Compound & Theory & Remark & per-path rate constant for hopping in the lowest-barrier direction at 25 °C [s⁻¹] & per-path rate constant for hopping in the lowest-barrier direction at 100 °C [s⁻¹] & per-path rate constant for hopping in the lowest-barrier direction at 250 °C [s⁻¹] & per-path rate constant for hopping in the lowest-barrier direction at 400 °C [s⁻¹] \\
\hline
a single Ni adatom on Cu(111) under 1.5% of biaxial tension & transition-state theory on PBEsol with r2SCAN+rVV10's prefactor & not checked against measurements; only a scale, as the barrier is under 3 kT & 2.5e+11 & 3.8e+11 & 6.3e+11 & 8.4e+11 \\
a single W adatom on Ru(0001) & transition-state theory on r2SCAN+rVV10 & this method missed its lab check on barriers & 23 & 3700 & 1.3e+06 & 3.1e+07 \\